Computed values

compound  symmetry  system  theory  remark  net magnetic moment μ [Bohr magnetons per atom]
CoSi(100) slab  Pnma, no. 62  7.9 Å film  HSE06  -  0.6
Nb2Cu3Al(10-10) slab  P63/mmc, no. 194  8.5 Å film  r2SCAN  -  0.1
Fe8Ir  C2/m, no. 12  -  HSE06  -  2.6
MnIr3(11-20) slab  P-6m2, no. 187  6.7 Å film  PBEsol  doubtful  0.4
Mn3Rh2Pt(10-10) slab  P-3m1, no. 164  3.7 Å film  vdW-DF2  -  2.2
CaNi2O5(100) slab  Pmmn, no. 59  8.9 Å film  PBEsol  doubtful: the cells may be in different spin or electronic states, so their differences needn't come from the stated change  0.0
YMnSiN  -  (100)-oriented film, about 7 Å thick (on the ordered crystal's own axes)  LDA  -  0.5
MnRuCoGa(110) slab  F-43m, no. 216  6.1 Å film  PBEsol  -  0.8
Sc2V3O8(100) slab  C2/m, no. 12  9.9 Å film  HSE06  -  0.4
BaAgVTe3(001) slab  P21/m, no. 11  9.5 Å film  PBEsol  -  0.3
Fe2CoPtNi2  P4mm, no. 99  -  r2SCAN  -  1.6
ThCr2Si2-type LaCo2P2(101) slab  I4/mmm, no. 139  7.1 Å film  LDA  -  0.0
Co3Al(110) slab  Fm-3m, no. 225  4.0 Å film  HISS  doubtful: the cells may be in different spin or electronic states, so their differences needn't come from the stated change  1.4
Co2Pd2Ni(11-20) slab  R3m, no. 160  5.2 Å film  PBEsol  -  1.0
Hf2Ti2VSe10  C2/m, no. 12  ultrathin sheet, 2 layers  rVV10  -  0.1
UOS  P4/nmm  (100) surface, 9.4 Å film  PBEsol  -  0.6
Ni2H(10-10) slab  P-3m1, no. 164  10.9 Å film  HSE12s  -  0.6
Mn3B4(100) slab  Immm, no. 71  5.8 Å film  HSE03  -  1.3
IrNi  R-3m  (10-10) surface, 5.3 Å film  vdW-DF  -  0.2
YbMn2Ge2(100) slab  I4/mmm, no. 139  7.8 Å film  HISS  -  1.6
Co4Pd  P-3m1, no. 164  -  PBEsol  -  1.4
Fe4Al3  -  (001)-oriented film, about 10 Å thick ({100} on the underlying cubic axes), with Si for the outermost Al  HISS  -  1.6
CoPt2Ni3  P3m1, no. 156  -  r2SCAN  -  0.8
Fe7Ga3(110) slab  C2/m, no. 12  10.5 Å film  HSE06  -  2.0